Ni(cyclo[CCHCHCHCH])Cp adsorbed on Ni/Si-terminated NiSi(111) / rev-vdW-DF2 / shortest adsorbate-to-substrate Ni–Si bond distance 2.23 Å / shortest adsorbate-to-substrate C–Si bond distance 1.96 Å / longest C-C bond length in the adsorbate 1.52 Å / maximum Ni–C bond distance in the adsorbate 2.24 Å